4H-SiC, defect pair of a B-on-C substitution and a Sc-on-Si substitution, 4H polytype, charge -1, spin 1/2, on the hexagonal site of C and the quasi-cubic site of Si, about Cs symmetry, nucleus: Si with 4 C at 1.88 to 1.89 Å, 3.28 Å from the atom with the most spin
functional: r²SCAN on HSE06 geometries
remark: the isotropic part lacks core polarization
Fermi-contact hyperfine coupling a for silicon-29: -14.4 MHz
silicon-29 dipolar hyperfine coupling constant (A∥ − A_iso)/2: -0.80 MHz

diamond cubic Si (Fd-3m), Se on Si's site next to interstitial F, charge 0, spin 1/2, about Cs symmetry, nucleus: Si with 4 Si at 2.34 to 2.36 Å, 5.79 Å from the atom with the most spin, mean of 2 alike
functional: DFT-HSE06
remark: probably depends on the cell's size; sensitive to the k-mesh; the isotropic part lacks core polarization
Fermi-contact hyperfine coupling a for silicon-29: -16.3 MHz
silicon-29 dipolar hyperfine coupling constant (A∥ − A_iso)/2: -0.20 MHz

zinc-blende Si0.5Ge0.5, Nb-on-Si substitution, an ordered alloy, charge 0, spin 1/2, about D2d symmetry, nucleus: Si with 4 Ge at 2.40 Å, 3.95 Å from the atom with the most spin, mean of 4 alike
functional: PBEsol on HSE06 geometries
remark: the isotropic part lacks core polarization
Fermi-contact hyperfine coupling a for silicon-29: -1.53 MHz
silicon-29 dipolar hyperfine coupling constant (A∥ − A_iso)/2: 0.45 MHz

α-quartz SiO2 (P3221), Ga on Si's site next to Sn on Si's site, charge 0, spin 1/2, about C1 symmetry, nucleus: Si with 4 O at 1.60 to 1.62 Å, 4.68 Å from the atom with the most spin
functional: PBEsol on HSE06 geometries
remark: the isotropic part lacks core polarization
Fermi-contact hyperfine coupling a for silicon-29: 0.77 MHz
silicon-29 dipolar hyperfine coupling constant (A∥ − A_iso)/2: -0.09 MHz